We ran r2SCAN+D3(BJ)+SOC on RbF₂ (rubidium fluoride) (I4/mmm, no. 139) and found that its DOS near EF (about ±0.4 eV) is 0.855 states/eV per atom.
When Ti substituting for vanadium (site 1 of 2) in Ta₃NbV₂C₆ (tantalum niobium vanadium carbide) (P4mm, no. 99) (1 in 8) is calculated with DFT-PBEsol, the DOS near EF (about ±0.4 eV) is 0.405 states/eV per atom.